Simulation summary

| Formula | Functional | Remark | Point-defect segregation energy from bulk MoSi₂ (negative if exothermic) [eV] |
|---|---|---|---|
| diffusion of the pair of substitutional As and a vacancy on Si sites along the (114)[1-10] symmetric tilt grain boundary in C11b MoSi2 | r2SCAN meta-GGA | not checked against measurements | -2.36 |